First-principles data

When Ti₆Ir₇Al₁₆ in No. 225 is calculated with r2SCAN, the N(EF) is 0.57 per eV per atom.

We ran r2SCAN on EuSn₃ in No. 221 and found that its N(EF) is 0.31 per eV per atom.

When La₅CoIn in No. 123 is calculated with r2SCAN, the N(EF) is 1.18 per eV per atom.

We ran r2SCAN on ScHf2Fe4Si4 in C2/m and found that its N(EF) is 0.21 per eV per atom.

We ran r2SCAN on La₂Mg₅Ag₃ in No. 36 and found that its N(EF) is 0.68 per eV per atom.

When CaCu₈Zn₄ in No. 139 is calculated with r2SCAN, the N(EF) is 0.34 per eV per atom.

When Fe2Pt9Ag in P4/mmm is calculated with r2SCAN, the N(EF) is 0.71 per eV per atom.

We ran r2SCAN on PbYbCuSe₃ in No. 63 and found that its N(EF) is 0.57 per eV per atom.

When La2Co2Rh3B4 in Fmmm is calculated with r2SCAN, the N(EF) is 0.37 per eV per atom.

We ran r2SCAN on WRuB₄ in No. 187 and found that its N(EF) is 0.33 per eV per atom.

We ran r2SCAN on ZrTiCo in P4/nmm and found that its N(EF) is 0.85 per eV per atom.

We ran r2SCAN on CaAl₃ in No. 166 and found that its N(EF) is 0.41 per eV per atom.

We ran r²SCAN+U on NaAc₂MnO₆ in No. 14 and found that its N(EF) is 0.65 per eV per atom.

When Y₄As₂PTe in No. 10 is calculated with r²SCAN+rVV10, the N(EF) is 0.21 per eV per atom.

When NiIrCuGa in No. 216 is calculated with r2SCAN, the N(EF) is 0.42 per eV per atom.

We ran r2SCAN on MoRh₂Pt₆ in No. 136 and found that its N(EF) is 1.01 per eV per atom.

We ran r2SCAN on ScCo₆As₄ in No. 187 and found that its N(EF) is 0.40 per eV per atom.

We ran r2SCAN on Zr₂Pt₂Bi in No. 127 and found that its N(EF) is 0.54 per eV per atom.

We ran r2SCAN on Sr₂PtAg₃Sn₄ in No. 115 and found that its N(EF) is 0.44 per eV per atom.

When Sc2Ni4GaSi3 in P-4m2 is calculated with r2SCAN, the N(EF) is 0.56 per eV per atom.

We ran r2SCAN on Ho5Pt4 in Pnma and found that its N(EF) is 0.64 per eV per atom.

We ran r2SCAN on Co₃Al₄ in No. 166 and found that its N(EF) is 0.32 per eV per atom.

We ran r2SCAN on PtIn₄ in No. 139 and found that its N(EF) is 0.42 per eV per atom.

We ran r²SCAN+U on Ba₄TiNb₃O₁₂ in No. 229 and found that its N(EF) is 0.25 per eV per atom.

We ran r2SCAN on Ti4CoIr3 in I4/mmm and found that its N(EF) is 0.71 per eV per atom.

When Mg3Pt4Al in P4/mmm is calculated with r2SCAN, the N(EF) is 0.27 per eV per atom.

When Sr₄Th₃UN₈ in No. 166 is calculated with r2SCAN, the N(EF) is 0.32 per eV per atom.

When MgAg₂In in No. 194 is calculated with r2SCAN, the N(EF) is 0.22 per eV per atom.

When HfTiCr₄ in No. 216 is calculated with r2SCAN, the N(EF) is 0.49 per eV per atom.

We ran r2SCAN on CuGe₂P₃ in No. 44 and found that its N(EF) is 0.033 per eV per atom.

We ran r2SCAN on Sr₂Zn₂In in No. 65 and found that its N(EF) is 0.49 per eV per atom.

We ran r2SCAN on TaGe₂ in No. 129 and found that its N(EF) is 0.34 per eV per atom.